1. amorphous InGaZnO4 generated with a cooling rate of 3 K/ps, O atom (bonded to 1 In and 2 Ga at 1.84 to 2.20 Å), melt-quench model no. 2, without defects: LAK on r2SCAN geometries (remark: such values missed their lab check; a learned potential made the glass) quadrupole coupling C_Q of ¹⁷O 4.34 MHz
2. In2O3 with an amorphous structure, O atom (bonded to 3 In at 2.08 to 2.29 Å), melt-quench model no. 2, without defects: HSE06 on r2SCAN geometries (remark: such values missed their lab check; a learned potential made the glass; the sign means little, as η is near 1) quadrupole coupling C_Q of ¹⁷O 4.69 MHz